Simulation summary

CH3NH2* on Al-terminated Ni2Al3(10-11) by detailed balance with unit sticking on rev-vdW-DF2 (remark: this method missed its lab check on binding energies) => desorption rate constant at 200 °C, log10(k/s⁻¹) 3.5, desorption rate constant at 300 °C, log10(k/s⁻¹) 5.7, desorption rate constant at 400 °C, log10(k/s⁻¹) 7.2
Ni(tmeda)Cl2 adsorbed on Al-terminated NiAl(100), tmeda: tetramethylethylenediamine by detailed balance with unit sticking on optB88-vdW//rev-vdW-DF2 (remark: the same calculation in rev-vdW-DF2 missed its lab check on binding energies; some starts fell apart, so it may be short-lived) => desorption rate constant at 200 °C, log10(k/s⁻¹) -38.3, desorption rate constant at 300 °C, log10(k/s⁻¹) -28.6, desorption rate constant at 400 °C, log10(k/s⁻¹) -21.8
CpH adsorbed on Al-terminated D023-ZrAl3(110) by detailed balance with unit sticking on r2SCAN+rVV10//rev-vdW-DF2 (remark: the same calculation in rev-vdW-DF2 missed its lab check on binding energies) => desorption rate constant at 200 °C, log10(k/s⁻¹) 5.1, desorption rate constant at 300 °C, log10(k/s⁻¹) 7.2, desorption rate constant at 400 °C, log10(k/s⁻¹) 8.6
CH3NCH2 on Al/Cu-terminated θ-CuAl2(101) by detailed balance with unit sticking on RPBE//rev-vdW-DF2 (remark: the same calculation in rev-vdW-DF2 missed its lab check on binding energies) => desorption rate constant at 200 °C, log10(k/s⁻¹) 11.4, desorption rate constant at 300 °C, log10(k/s⁻¹) 12.5, desorption rate constant at 400 °C, log10(k/s⁻¹) 13.3